Simulation summary

Within HSE06 hybrid DFT, Al$_3$BNP$_3$(010) (space group Cm) (8.7 Å film) is found to have an ionization potential of 5.6 eV. Within HISS, the point defect P$_{\mathrm{Se}}$ in a sheet of TeSe$_2$ (1 in 24) is found to have an ionization potential of 6.1 eV. Within HSEsol, a nanosheet of PtS$_2$ (platinum(IV) sulfide) (space group R$\bar{3}$m) (3 layers) is found to have an ionization potential of 6.3 eV. A sheet of WMoS2Se2 (space group P2/m) (2 layers) was studied in HISS+SOC, where its ionization potential equals 5.3 eV.